First-principles data

| Formula | Symmetry | Method | Cell volume per atom [Å3/atom] |
|---|---|---|---|
| NaInSnS$_{4}$ | Pmma | r2SCAN meta-GGA | 24.1 |